DFT results

1. Ta2MoN3 (space group P-6m2, hexagonal), nitrogen-site carbon (next to 6 Ta), site fraction 1/12: HISS density of states N(E) averaged over approximately EF ± 0.4 eV 0.167 states/eV per atom
2. Ag5Cu2 (space group R-3m), Pd substituting for Ag (site 1 of 3), 1 in 20: DFT-PBEsol density of states N(E) averaged over approximately EF ± 0.4 eV 0.269 states/eV per atom
3. RbTlIn2Cl4 (space group P2/m, monoclinic), rubidium-site cesium, site fraction 1/4: LAK calculated largest Eg near the Fermi energy 2.639 eV, calculated HOMO-LUMO energy gap ΔEHL 2.639 eV
4. Fe2Co3Ga (space group P-3m1, trigonal): PET-OMat-S (machine-learned potential) mean atomic volume 11.7 A^3/atom